First-principles data

Formula & Space group & Method & Remark & Formation energy per atom [eV/atom] \\
\hline
tetragonal tungsten digermanide & I4/mmm, #139 & SOGGA11 & - & -0.01 \\
orthorhombic Pd$_{2}$Au & Immm, #71 & HSE06 & doubtful: it includes the strain energy of another functional's geometry & -0.09 \\
orthorhombic ordered In$_{0.2}$Ga$_{0.8}$Sb & Imm2, #44 & r2SCAN+D3(BJ)-ATM & - & -0.21 \\
rhombohedral Hg$_{4}$ZnSe$_{2}$Te$_{3}$ & R3m, #160 & PBEsol & - & -0.20 \\
LaYRhCu & Amm2 & AM05 & doubtful: it includes the strain energy of another functional's geometry & -0.43 \\
trigonal Mg$_{5}$ZnO$_{6}$ & P31m, #157 & r2SCAN & - & -2.72 \\
orthorhombic Y$_{2}$PdCdAl$_{4}$ & Amm2, #38 & LAK & doubtful: it includes the strain energy of another functional's geometry & -0.51 \\
trigonal CaMg$_{5}$Sb$_{4}$ & P$\bar{3}$m1, #164 & rSCAN & - & -0.68 \\
monoclinic Pb$_{4}$SSe$_{2}$Te & C2/m, #12 & r2SCAN & - & -0.62 \\
hexagonal Sc$_{2}$WB$_{6}$ & P6/mmm, #191 & HSE06 & doubtful: it includes the strain energy of another functional's geometry & -0.82 \\
tetragonal PtIr$_{2}$CuAl$_{4}$ & P4mm, #99 & HSE06 & doubtful: it includes the strain energy of another functional's geometry & -0.91 \\
orthorhombic HfTaW$_{2}$C$_{4}$ & Cmmm, #65 & MS0 & - & -0.14 \\
Sc3InAl2N6 & Pmmm & PET-MAD-S 1.6 (machine-learned potential) & - & -1.47 \\
hexagonal Cs$_{3}$AgTe & P6$_{3}$/m, #176 & PBEsol & - & -0.56 \\
tetragonal ScKTe$_{2}$ & P$\bar{4}$2$_{1}$m, #113 & PET-OMAD-S (machine-learned potential) & - & -1.00 \\
hexagonal Mg$_{2}$LaCuP$_{3}$ & P6$_{3}$/mmc, #194 & optB86b-vdW & doubtful: it includes the strain energy of another functional's geometry & -0.73 \\
orthorhombic SrCaMg$_{4}$Ga$_{2}$Sn$_{2}$ & Amm2, #38 & PBEsol & - & -0.41 \\
hexagonal Nb$_{4}$Al$_{3}$ & P6/mmm, #191 & PET-MAD-S 1.6 (machine-learned potential) & - & -0.36 \\
LiSrSb & P4/nmm & LDA & - & -1.02 \\
SiGe7 & I-42m & r2SCAN+rVV10+SOC & - & 0.00 \\
trigonal Hf$_{2}$TiGeC$_{4}$ & P3m1, #156 & PBEsol & - & -0.02 \\
monoclinic Mg$_{2}$Ge$_{4}$Te$_{3}$Se$_{3}$ & Cm, #8 & PET-OMAD-S (machine-learned potential) & - & -0.41 \\
ScTiSi & P4/nmm & PET-OMat-S (machine-learned potential) & - & -0.69 \\
orthorhombic TaW$_{2}$MoN$_{4}$ & Pmm2, #25 & r2SCAN & - & -0.52 \\
AgLaZnIn2 & I4mm & HSE06 & - & -0.44 \\
tetragonal NdCoSi$_{3}$ & I4mm, #107 & PBEsol & - & -0.78 \\
Y2AlSi3 & Imm2 & BEEF-vdW & - & -0.55 \\
tetragonal ZrAgGa$_{5}$ & P4/mmm, #123 & PBEsol & - & -0.19 \\
orthorhombic ordered BaS$_{0.2}$Se$_{0.8}$ & Immm, #71 & PBEsol+D3(BJ) & doubtful: it includes the strain energy of another functional's geometry & -2.09 \\
Na2MnSnSTe3 & Cm & r2SCAN & - & -0.71 \\
trigonal SnZn$_{3}$SSe$_{3}$ & P3m1, #156 & WC & doubtful: it includes the strain energy of another functional's geometry & -0.53 \\
orthorhombic Cs$_{2}$CaTe$_{2}$ & Ibam, #72 & HSE06 & - & -1.41 \\